Formula, Space group, System, Functional, net spin magnetic moment per cell [Bohr magnetons], Maximum local spin moment [Bohr magnetons]
Br4Mo, No. 12, "neutral vacancy on the Br sublattice (VBr) (site 1 of 3), 30-atom simulation cell", DFT (r2SCAN), 9, 1.722
ordered Rb0.75K0.25H, No. 221, "neutral vacancy on the H sublattice (VH) (next to 6 Rb), 32-atom simulation cell", DFT (LDA), 1, 0.014